When an In atom (bonded to 6 O at 2.02 to 2.45 Å) in a-InGaZnO₄ (cooling rate 270 K/ps) (quenched, defect-free, sample ID 3) is calculated with HSE06 on r2SCAN geometries (remark: such values missed their lab check, which had only other elements; a learned potential made the glass), the ¹¹⁵In NMR quadrupolar coupling parameter C_Q is 374 MHz. When an In atom (bonded to 6 O; 2.59 Å from the defect) at interstitial H (charge +1; as a hydroxyl; nearest metals Zn at 2.3 Å, In at 2.6 Å, In at 2.7 Å, In at 2.7 Å and Zn at 3.0 Å) in amorphous InGaZnO_x (In/Ga/Zn molar ratio 5/1/3) is calculated with HSE06 on r2SCAN geometries (remark: such values missed their lab check, which had only other elements; a learned potential made the glass), the ¹¹⁵In NMR quadrupolar coupling parameter C_Q is 75 MHz. When an In atom (bonded to 6 O at 2.05 to 2.43 Å) in amorphous InGaZnO_x (In/Ga/Zn molar ratio 10/1/1) (quenched, defect-free, sample ID 4) is calculated with HSE06 on r2SCAN geometries (remark: such values missed their lab check, which had only other elements; a learned potential made the glass), the ¹¹⁵In NMR quadrupolar coupling parameter C_Q is -355 MHz. We ran LAK on r2SCAN geometries on an In atom (bonded to 5 O; 3.99 Å from the defect) at interstitial H (charge -1; as a hydroxyl; nearest metals In at 2.7 Å, In at 2.8 Å, In at 2.8 Å, Ga at 2.9 Å and Zn at 3.3 Å) in amorphous InGaZnO_x (In/Ga/Zn molar ratio 3/1/2) (remark: such values missed their lab check, which had only other elements; a learned potential made the glass; it may ionize in a larger cell; metals trap two of the electrons, and in HSE06 such forms are almost never as stable as charge +1) and found that its ¹¹⁵In NMR quadrupolar coupling parameter C_Q is 285 MHz. When an In atom (bonded to 5 O and 1 H; to 6 O without the defect; 1.84 Å from the defect) at an O vacancy holding two H (charge 0; as two H on metals; the missing O was bonded to 2 In and 2 Zn; nearest metals Zn at 1.9 Å, Zn at 2.3 Å, In at 2.4 Å, In at 2.6 Å and Zn at 2.7 Å) in indium zinc oxide (amorphous, 1 In per 3 Zn) is calculated with HSE06 on r2SCAN geometries (remark: such values missed their lab check, which had only other elements; a learned potential made the glass; includes a lasting rearrangement of the glass), the ¹¹⁵In NMR quadrupolar coupling parameter C_Q is 132 MHz. We ran HSE06 on r2SCAN geometries on an In atom (bonded to 6 O at 2.18 to 2.38 Å) in indium zinc oxide (amorphous, 1 In per 2 Zn) (quenched, defect-free, sample ID 1) (remark: such values missed their lab check, which had only other elements; a learned potential made the glass) and found that its ¹¹⁵In NMR quadrupolar coupling parameter C_Q is 94 MHz.